| Compound | Symmetry | Case | Functional | Result |
|---|---|---|---|---|
| cubic NiCuTe | F-43m, cubic | at 15 GPa | SevenNet-l3i5 (machine-learned potential) | lowest optical phonon at the zone centre (negative if imaginary) 123.6 cm⁻¹ |
| trigonal LiTlZrF6 | P312, trigonal | +1.5% biaxial strain in the (0001) plane | BEEF-vdW | energy relative to the unstrained cell 0.883 meV/atom; mean in-plane stress, positive in tension 0.711 GPa |
| orthorhombic Zn3Al | Imm2, orthorhombic | - | HSE | density of states within about 0.2 eV of the Fermi level 0.277 states/eV per atom; mean Fermi velocity 12.49 10⁵ m/s |
| Mg2Zn4Se5Te | P3 | - | SOGGA | mean electron effective mass 0.12 electron masses |